Simulation summary

At the r2SCAN+rVV10 shifted to the HSE06 gap level, PON9 in P21/c shows an energy at which direct absorption first reaches 1 per micrometre of 5.48 eV, a calculated optical absorption onset relative to E_g of 0.06 eV, an energy at which direct absorption first reaches 10 per micrometre of 5.74 eV, an absorption coefficient at 589 nm from direct transitions of 0.00 per μm and a photovoltaic efficiency limit of a 0.5 μm film from direct optical transitions of 0.0 %.